Computed values

Task: estimate the HSE06 at r2SCAN's lattice result for the F-vacancy pair (F_N–Va_Ga) in wurtzite gallium(III) nitride [P6_3mc, #186] (charge 0, C1 but nearly Cs symmetry, atom: the defect's F, with 3 Ga as neighbours).
Answer: Einstein wavenumber ν̃_E in the stiffest direction with the remaining atoms held fixed 297 cm^-1

Q: What does HSE06 hybrid DFT give for a substitutional fluorine impurity (F_O) in an amorphous oxide of In and Ga in the atomic ratio 2:1 (O site originally coordinated by four In atoms at 2.16, 2.17, 2.25 and 2.30 Å) (remark: a learned potential made the glass; not checked against measurements; one site in one model; may include the glass's own relaxation; includes a lasting rearrangement of the glass)?
A: The trap depth E_c − E_t (+1/-1) is -1.37 eV.

Q: What does r2SCAN-D4//ωB97X-D3(BJ) give for SiCl2(OSiH3)⁺ formation from gas-phase SiCl3(OSiH3) (e⁻ + SiCl3(OSiH3) → SiCl2(OSiH3)⁺ + Cl + 2e⁻) (remark: not checked against measurements)?
A: The thermochemical threshold E_th(0 K) is 12.11 eV.

Q: What does r2SCAN+rVV10 give for monoclinic (P21/c) Hf0.5Zr0.5O2 where La and Ge occupy 6.25% and 3.12% of the cation sites and compensating vacancies occupy 1.56% of the O sites (σ = 0, single SQS configuration, Zr15Hf14La2GeO63)?
A: The mean strain-clamped static permittivity, electronic plus ionic is 19.7, the lowest eigenvalue of the clamped static dielectric tensor is 16.5, the middle principal static relative permittivity at fixed strain is 20.6 and the largest principal static dielectric constant at fixed strain is 21.9.

Task: estimate the rev-vdW-DF2 result for BHCl(ads) on Mo(321) (remark: some starts fell apart, so it may be short-lived).
Answer: total net Bader charge summed over the adsorbate atoms -0.94 e, adsorbate-induced work function change, one adsorbate per 1.11 nm² 0.01 eV and maximum harmonic vibrational wavenumber of the adsorbate 1743 cm^-1

Task: estimate the scalar-relativistic r2SCAN result for a pair of neutral Be and Hg atoms in vacuum (most stable electronic state found within the spin-unrestricted approach).
Answer: net unpaired electron count at an internuclear distance of 1.6 Å 0.00, net unpaired electron count at an internuclear distance of 1.8 Å 0.00, net unpaired electron count at an internuclear distance of 2 Å 0.00, net unpaired electron count at an internuclear distance of 2.2 Å 0.00, net unpaired electron count at an internuclear distance of 2.4 Å 0.00 and net unpaired electron count at an internuclear distance of 2.6 Å 0.00

Q: What does r2SCAN+rVV10//rev-vdW-DF2 give for Mo(NH3)Cl2* decomposition to Mo(NH3)Cl* + Cl* over Mo/N-terminated β-Mo2N(001) (remark: the same calculation in rev-vdW-DF2 missed its lab check; the top lies below the separated reactants or products)?
A: The intrinsic activation energy of the surface step, from the adsorbed reactant is 0.41 eV.

Task: estimate the HSE06 hybrid DFT result for the B-vacancy pair (B_Si–Va_Ge) in zinc-blende SiGe [F-43m, #216] (ordered alloy, total magnetic moment 0 μB for q = -1 and 1 μB for q = -2) (remark: the same atoms are lower as another defect; the spin is unsure; the pair isn't bound at some charges; the carrier changes its orbital on the way; such barriers missed their lab check, and real ones can be far lower).
Answer: electron capture barrier E_b (classical, CCD, initial charge state q = -1) 0.01 eV and Marcus electron-capture barrier, q = -1 0.01 eV